Calculated properties

SCAN gives CrCdKBr$_{6}$ [No. 149] (under biaxial strain of +1% in the (0001) plane, other dimensions fixed) a maximum spin magnetic moment on a single atom of 2.966 μ_B.